DFT results

hybrid DFT (HSE06) predicts that a Si DB (N_3 back-bonds) with added O, Si3N4 on polar Al0.25Ga0.75N, near-interface (1.0 Å into the amorphous Si3N4 from interface 2, the N face, (000-1), of Al0.25Ga0.75N against Si3N4) (remark: one site in one model; the site was built around H, so may be tight; a lower structure may be missing; the passivant also bonds to other atoms; its rebonding leaves an atom further out short of a bond; not checked against measurements) has a defect passivation energy with a reservoir of O2 molecules and a mid-gap Fermi level in Al0.25Ga0.75N (negative for an exothermic reaction) of -2.59 eV and a passivation reaction energy (negative if exothermic) from H2O, releasing H2 (Fermi level at mid-gap of Al0.25Ga0.75N) of 0.03 eV.